First-principles data

Crystal  Case  Theory  Remark  Result
pristine RuAl(110)  ordered monolayer of the thiol C11H25NS (R-SH → RS* + ½ H2, R = 11-aminoundecyl), Γ = 3.19 molecules nm⁻², 2/cell  BEEF-vdW on rev-vdW-DF2 geometries  not checked against measurements; r2SCAN+rVV10's magnetism here may be an artefact  average reaction energy per adsorbate (uncoated surface and gas as reference, negative = favourable) -2.45 eV; bare-substrate work function 4.91 eV
rhombohedral perovskite LaAlO3  hafnium–vacancy complex (Hf_Al–V_La), charge state -2  DFT (r2SCAN)  such values missed their lab check  initial-state O 1s core-level binding-energy shift relative to the perfect crystal, averaged over 2 atoms 3.3 Å from the defect center (3rd highest value among 3 site types at that distance) -0.45 eV; initial-state O 1s core-level shift (ΔBE) from pristine bulk for one atom in the shell 3.3 Å from the defect center, ranked 2nd of the shell's 3 site classes by decreasing value -0.33 eV; initial-state O 1s BE shift vs. pristine bulk (one atom at 3.3 Å from the defect center, highest-valued of 3 distinct environments there) 0.04 eV; initial-state ΔBE(O 1s) vs. defect-free crystal (single atom at r = 3.4 Å from defect center) 0.02 eV; initial-state ΔBE(O 1s) vs. defect-free crystal (single atom at r = 4.1 Å from defect center) -0.56 eV; initial-state ΔBE(O 1s) vs. defect-free crystal (single atom at r = 4.2 Å from defect center) -0.40 eV